Computed values

We ran r2SCAN+rVV10 on MnZrSe4 (space group C2/m) (at 600 K) and found that its size of cubic forces relative to harmonic forces in per cent for classical thermal motion is 27, its percent of heat-carrying phonon scattering due to four-phonon processes is 15 and its percentage of κ_lat carried by phonon coherences is 7.